{"compound": "B2 TmAu", "method": "r2SCAN", "density [g/cm^3]": 13.90, "formation energy with respect to competing phases [meV atom⁻¹]": 28, "DOS at E_F [per eV per atom]": 0.46}
{"compound": "trigonal KMgInSb2", "space_group": "P3m1, no. 156", "method": "HSEsol", "net magnetic moment μ [Bohr magnetons per atom]": 0.00}
{"compound": "hexagonal YPt2Pb", "space_group": "P63/mmc, no. 194", "system": "compare: mixture", "method": "LDA against the same mixture", "E(compound) − E(competing-phase mixture) in DFT-LDA [meV atom⁻¹]": 57}
{"compound": "hexagonal VMo3H4", "space_group": "P63/mmc, no. 194", "method": "r2SCAN", "density [g/cm^3]": 8.38, "formation energy with respect to competing phases [meV atom⁻¹]": 89, "cohesive energy E_c [eV atom⁻¹]": 3.88, "DOS at E_F [per eV per atom]": 0.57}
{"compound": "rhombohedral PbMnCl6", "space_group": "R-3, no. 148", "method": "r2SCAN+U", "heat of formation [eV atom⁻¹]": -1.08}
{"compound": "rhombohedral BaReF6", "space_group": "R-3m, no. 166", "method": "r2SCAN", "atomic volume [Å³ per atom]": 14.9}
{"compound": "cubic LiBa4Sb3O12", "space_group": "Im-3m, no. 229", "method": "PBE", "atomic volume [Å³ per atom]": 14.4}
{"compound": "monoclinic Mn2Cr(PO4)2", "space_group": "P21/c, no. 14", "method": "r2SCAN+U", "atomic volume [Å³ per atom]": 12.3}
{"compound": "TlSr2PoO6", "space_group": "P21/c", "method": "r2SCAN", "atomic volume [Å³ per atom]": 15.2}
{"compound": "tetragonal Rb3VNF5", "space_group": "I4/m, no. 87", "method": "r2SCAN+U", "density [g/cm^3]": 3.57, "formation energy with respect to competing phases [meV atom⁻¹]": 87}
{"compound": "rhombohedral Tl3Mo2Cl9", "space_group": "R3m, no. 160", "method": "r2SCAN+U", "density [g/cm^3]": 4.78}
{"compound": "calcite-type iron(III) borate", "space_group": "R-3c, no. 167", "expt.": "ordered moment = 4.7 μB (for Fe, 77 K), saturation magnetisation = 0.0115 T (300 K)", "method": "r2SCAN", "max. atomic moment [μB]": 3.94, "J_s [T]": 0.00, "energy by which FM order is favored over the best competing order [meV per magnetic atom]": -164.6}
{"compound": "tetragonal Pd2VGa", "space_group": "I4/mmm, no. 139", "method": "r2SCAN", "atomic volume [Å³ per atom]": 14.5}
{"compound": "rhombohedral Ba3Pb3V4O16", "space_group": "R3, no. 146", "method": "r2SCAN", "heat of formation [eV atom⁻¹]": -2.60}
{"compound": "trigonal K2PtZn", "space_group": "P-3m1, no. 164", "method": "r2SCAN", "density [g/cm^3]": 4.37, "formation energy with respect to competing phases [meV atom⁻¹]": 145, "cohesive energy E_c [eV atom⁻¹]": 2.38, "DOS at E_F [per eV per atom]": 0.32}
{"compound": "orthorhombic NaAgS", "space_group": "Cmcm, no. 63", "method": "DD-RSH-CAM with spin-orbit coupling", "theoretical energy gap [eV]": 3.04}
{"compound": "orthorhombic Lu2CuTiO6", "space_group": "Pmc21, no. 26", "method": "r2SCAN+U", "net magnetic moment μ [Bohr magnetons per atom]": 0.00}
{"compound": "orthorhombic Pr2SiB5", "space_group": "Cmmm, no. 65", "method": "PBE", "atomic volume [Å³ per atom]": 13.4}
{"compound": "orthorhombic ThMn2GeC", "space_group": "Cmcm, no. 63", "method": "r2SCAN", "max. atomic moment [μB]": 2.88, "J_s [T]": 0.00, "abs(P(E_F)) [%]": 0.0, "energy by which FM order is favored over the best competing order [meV per magnetic atom]": -235}
{"compound": "monoclinic diiron trioxide", "space_group": "C2/m, no. 12", "expt.": "Fe2O3 (γ): saturation moment per atom = 0.472 μB (4.2 K)", "method": "PBE+U", "net magnetic moment μ [Bohr magnetons per atom]": 0.00}
{"compound": "orthorhombic MgNi2(BO3)2", "space_group": "Pnnm, no. 58", "system": "transition: Néel", "method": "r2SCAN+U fit to orders", "mean-field Néel temperature T_N from energy mapping [K]": 35, "paramagnetic Curie temperature θ_p by total-energy mapping of magnetic orders [K]": -28}
{"compound": "triclinic NaGaSe2S2", "space_group": "P1, no. 1", "method": "r2SCAN+rVV10", "formation energy with respect to competing phases [meV atom⁻¹]": 187}
{"compound": "MnI2·2H2O", "space_group": "Pmmm", "method": "r2SCAN+rVV10", "max. atomic moment [μB]": 3.94, "J_s [T]": 0.00, "energy by which FM order is favored over the best competing order [meV per magnetic atom]": -55}
{"compound": "orthorhombic Re2NiIr", "space_group": "Cmcm, no. 63", "method": "r2SCAN", "heat of formation [eV atom⁻¹]": -0.14}
{"compound": "TaNiGa", "space_group": "Cmcm", "system": "no spin", "method": "r2SCAN+rVV10", "heat of formation [eV atom⁻¹]": -0.40}
{"compound": "norsethite barium magnesium carbonate", "space_group": "R-3m, no. 166", "method": "HSE06", "theoretical E_g (direct) [eV]": 6.18}
{"compound": "CoFe2O4", "space_group": "Imma", "expt.": "CoFe2O4 (spinel, Fd-3m): saturation moment per atom = 0.529 μB (0 K)", "method": "r2SCAN+U", "net magnetic moment μ [Bohr magnetons per atom]": 0.43}
{"compound": "LaMgBi", "space_group": "I4/mmm", "method": "r2SCAN", "net magnetic moment μ [Bohr magnetons per atom]": 0.00}
{"compound": "hexagonal vanadium(III) iodide", "space_group": "P63/mcm, no. 193", "system": "kelvin: 600", "expt.": "VI3 (phase not stated): band gap = 0.7 eV (bulk)", "method": "PBEsol+DMFT on the frontier bands at 600 K, paramagnetic", "theoretical paramagnetic-state energy gap from dynamical mean-field theory applied to the frontier bands [eV]": 0.00, "persistent local magnetic moment (frontier-band DMFT) [μB]": 1.9, "instantaneous on-site magnetic moment along a single axis from dynamical mean-field theory applied to the frontier bands [μB]": 1.97}
{"compound": "rhombohedral PdMoF6", "space_group": "R-3, no. 148", "method": "r2SCAN+U", "max. atomic moment [μB]": 1.40, "J_s [T]": 0.00}
{"compound": "RbLiY2S4", "space_group": "R-3m", "method": "HSE06", "theoretical E_g (direct) [eV]": 3.91}
{"compound": "trigonal BaLa2ThO6", "space_group": "P-3m1, no. 164", "system": "gap: HSE06, wavelength: 589, thickness: 500", "method": "an independent-particle absorption spectrum (r2SCAN, shifted to HSE06's gap)", "Abbe number V_d": 37.0}